Calculated properties

Formula & Space group & System & Method & Volume [Å3/atom] \\
\hline
half-Heusler TiPtGe & F-43m & at 12 GPa & GGA-PBEsol & 16.2 \\